DFT results

Compound, Space group, System, Theory, Remark, Result
Ta-terminated rock-salt TaN(111) / CsCl-type NiAl(110) junction, -, "stacking from bottom to top, 11:8 coincidence cell, strain ≤ 1.8%, close-packed rows rotated by 8° from one crystal to the next", RPBE, the same calculation in r2SCAN missed its lab check; an idealized interface, adhesion energy of NiAl on TaN 3.44 J/m2
amorphous InGaZnO₄, -, "Ga atom (bonded to 5 O; 3.69 Å from the defect) at an O vacancy (charge 0; the missing O was bonded to 1 In, 2 Ga and 1 Zn; nearest metals In at 1.6 Å, Zn at 2.0 Å, Ga at 2.3 Å, Ga at 2.5 Å and Ga at 2.8 Å)", HSE06 on r2SCAN geometries, such values missed their lab check; a learned potential made the glass, ⁷¹Ga quadrupolar coupling constant C_Q -15.4 MHz
chlorine adatom on a clean tantalum (110) surface, -, adsorbate loading of 0.81 per nm², rev-vdW-DF2, the same calculation in r2SCAN+rVV10 missed its lab check, "adsorption energy, defined as E(adsorbate/surface) − E(surface) − E(free adsorbate) -4.77 eV; adsorption energy E_ads, with ½ E(Cl₂) as the adsorbate reference -3.35 eV"
platinum monosilicide, Pnma, germanium substituting for platinum (Ge_Pt), DFT-PBEsol, "the crystal distorts easily, so it may depend on the cell", "relaxation volume in a 192-site supercell 5.9 Å^3; d_min(defect–Si) 2.43 Å; Δr(Ge), displacement of the defect atom from the site centre 0.13 Å; Bader charge of the Ge defect atom 0.06 e"
gas-phase reaction ZrCl3(OtBu) → ZrCl3(OH) + Me2C=CH2, -, -, ωB97M-V//PBE0-D3(BJ), not checked against measurements, "ΔH(298 K) of reaction 83.3 kJ mol⁻¹; ΔG (298 K, 1 bar) 30 kJ mol⁻¹; ΔG (500 K, 1 bar) -9 kJ mol⁻¹; ΔG (700 K, 1 bar) -49 kJ mol⁻¹"
a-In–Ga–Zn–O with cation ratio In:Ga:Zn = 1:3:6, -, "O atom (bonded to 1 Ga and 3 Zn; 3.59 Å from the defect) at an O vacancy (charge 0; the missing O was bonded to 1 In, 1 Ga and 2 Zn; nearest metals Ga at 1.7 Å, Zn at 1.7 Å, Zn at 1.9 Å, In at 2.8 Å and Ga at 3.5 Å)", DFT-r2SCAN, not checked against measurements; a learned potential made the glass; with the core hole its sign may differ, initial-state O 1s core-level binding energy shift relative to the O average in the defect-free film 0.41 eV; defect-induced initial-state shift in the O 1s binding energy of the same atom -0.14 eV
otherwise clean Si(001)-2×1 with one Ge atom substituted at the nearest equivalent top-layer site that is not bonded to the site, -, "reaction PH2* → PH* + H* (decomposition of an adsorbed fragment; the group's H moves to a surface Si atom that is two bonds from its site, and its P atom bonds to a surface Ge atom that is two bonds from its site) at the two atoms of one dimer (Si-PH2 and Si-H), periodic surface cell, 2.36 nm²", HSE06-D3(BJ)//r2SCAN+rVV10, r2SCAN+rVV10 missed its lab check on barriers; a bare dimer is flat rather than buckled in some state; a spin crossing wasn't calculated; its electronic state is in doubt, "Ea,rev 0.97 eV"
amorphous In-Ga oxide (In:Ga = 1:2), -, "O atom (bonded to 2 In and 1 Ga; 2.77 Å from the defect) at interstitial H (charge +1; as a hydroxyl; nearest metals Ga at 2.3 Å, In at 2.5 Å, In at 2.5 Å, Ga at 2.7 Å and Ga at 2.9 Å)", LAK on r2SCAN geometries, such values missed their lab check; a learned potential made the glass, nuclear quadrupole coupling constant C_Q of ¹⁷O 5.61 MHz
"2×1-reconstructed Ge(001), otherwise H-terminated", -, "reaction GeH3* + H* → GeH2* + H2(g) (elimination from an adsorbed fragment; the group's H leaves with the other site's H) at the two atoms of one dimer (Ge-GeH3 and Ge-H), periodic surface cell, 2.56 nm²", r2SCAN+rVV10, the path's product lies well above the lowest, "ZPE correction to the reaction energy, with separated products as the final state -0.15 eV"
the reaction Ir(C2H4)F5* → IrF5* + C2H4* on Al/Ir-terminated IrAl(110), -, -, rev-vdW-DF2, this method puts whole depositions too far uphill, energy of reaction with all species adsorbed separately -1.17 eV
polar orthorhombic (Pca21) ZrO2 with Lu on 6.25% of the cation sites and Nb on 6.25% of the cation sites, -, "stress-free, one quasi-random Zr28Lu2Nb2O64 cell", DFT-r2SCAN, not checked against measurements, a-axis length 5.287 Å; lattice parameter b 5.072 Å; c-axis length 5.099 Å
gas-phase dissociative ionization e⁻ + SiEtF2 → SiF2 + C2H5⁺ + 2 e⁻, -, -, r2SCAN-D4//ωB97X-D3(BJ), not checked against measurements, thermochemical threshold at 0 K 10.03 eV
"the aqueous conversion of [SiO(C2H3NO2)(OH)2]²⁻ (tetrahedral, singlet, ligand bound by 1 O on N) to [Si(C2H3NO2)(OH)4]²⁻ (trigonal bipyramidal, singlet, ligand bound by 1 O on N)", -, "balanced by liquid water; ligand, in any protonation state: acetohydroxamate", PBE0-D3(BJ)/SMD//B3LYP-D4 with no outer waters, not checked against measurements, standard Gibbs free energy change at 25 °C 9.5 kJ mol⁻¹
CuAl2, I4/mcm, Al on Cu's site, RPBE + dilute-defect thermodynamics, not checked against measurements, effective defect formation energy in the stoichiometric compound at low temperature 0.57 eV
transformation of surface-bound Ti(NH)F₃ into surface-bound Ti(HF)NF₂ on the nitrogen/titanium-terminated (100) face of TiN, -, -, harmonic transition-state theory on optB88-vdW//rev-vdW-DF2, the same calculation in rev-vdW-DF2 missed its lab check on barriers, log₁₀ of the forward rate constant kf (s⁻¹) at 200 °C -12.8; log₁₀ of the forward rate constant kf (s⁻¹) at 300 °C -8.1; log₁₀ of the forward rate constant kf (s⁻¹) at 400 °C -4.8
gas-phase ion-pair formation e⁻ + Ge(O)Me2 → Ge(O)Me⁻ + CH3⁺ + e⁻, -, -, CCSD(T)//ωB97X-D3(BJ), not checked against measurements, thermochemical threshold at 0 K 10.59 eV
"SiHMe3 adsorbed on Si(111), with one H on each top Si atom", -, associative (non-dissociative) adsorption at 0.87 nm⁻², HSE06-D3//r2SCAN+rVV10, not checked against measurements, "adsorption energy, defined as E(adsorbate/surface) − E(surface) − E(free adsorbate) -0.36 eV"
O dangling bond backed by a single Hf near the interface of amorphous HfO₂ deposited on monolayer MoS₂, -, "z = 2.0 Å into amorphous HfO₂, with z = 0 at interface 1", HSE06+D3(BJ), one site in one model; a metastable level; this method missed its lab check, "vertical level above valence band of monolayer MoS2 (charge 0 to -1) 2.27 eV; E_rel (q: 0 → -1, after the vertical transition) 1.43 eV; total mass-weighted displacement, 0/-1 5.3 amu^½ Å"
gas-phase reaction [Cd(OtBu)2]2 → 2 Cd(OtBu)2, -, -, a collision-limit estimate on r2SCAN-D4//PBE0-D3(BJ), not checked against measurements, common logarithm of an upper bound on the high-pressure-limit rate constant in s⁻¹ at 200 °C 2.8; common logarithm of an upper bound on the high-pressure-limit rate constant in s⁻¹ at 300 °C 5.9; common logarithm of an upper bound on the high-pressure-limit rate constant in s⁻¹ at 400 °C 8.1
a-Al₂O₃ functionalized with OH at 7.2 groups/nm², -, "surface O atom (bonded to 3 Al, and to Hf of the adsorbate; 1.8 Å below the adsorbate-free surface's top heavy atom) beside intact adsorbed HfF4, coverage = 0.90/nm2", PBEsol ΔSCF on r2SCAN+rVV10 geometries, "its lab check passed, but had no case like this; one small patch, and a learned potential made the glass; the surface is metastable, as it has a lower form; a bond of the surface opens", O 1s core-electron binding energy (CEBE) from the adsorbate-free substrate's vacuum level on a scale anchored to one measured line 536.08 eV; ΔEB(O 1s) relative to the substrate line 0.03 eV
Ru(PF₃)* dissociation to Ru* + PF₃* over Al-terminated RuAl(100), -, -, r2SCAN+rVV10//rev-vdW-DF2, the same calculation in rev-vdW-DF2 missed its lab check, transition-state energy relative to the adsorbed reactant 1.69 eV
2H-phase WS₂ (P63/mmc) with 2% Nb-for-W substitution (dopant concentration 3.7×10²⁰ cm⁻³), -, "bulk layered material, neutral dopants in a periodic supercell, r2SCAN+rVV10 lattice constants of the pristine host", r2SCAN+rVV10, not checked against measurements, mean linear strain ε_lin if the fixed-cell constraint were released -0.046 %; relative change in lattice parameter c on relaxing the cell -0.454 %; lattice strain perpendicular to the c axis upon cell relaxation 0.158 %; lattice strain Δa/a0 normalised by the number of dopant atoms per unit volume -1.26 Å^3; calculated strain-induced band-gap shift (dopant lattice strain only) -0.026 eV
InAs (F-43m) with Si on 3.7% of the In sites (6.6×10²⁰ cm⁻³), -, "periodic array of neutral dopants, at the undoped r2SCAN+rVV10 lattice, no spin-orbit coupling", LAK on r2SCAN geometries, the same calculation in HSE06 missed its lab check, calculated band-gap change ΔEg for jellium electron doping of the pure host to the same carrier concentration -0.008 eV
single Co adatom on a free-standing pristine 1T-TiS₂ monolayer, -, -, RPBE on r2SCAN+rVV10 geometries, the same calculation in r2SCAN+rVV10 missed its lab check, "Eb at the lowest-energy site, relative to the free atom (positive = bound) 3.72 eV; ETS − E_free atom for penetration through the sheet -1.88 eV"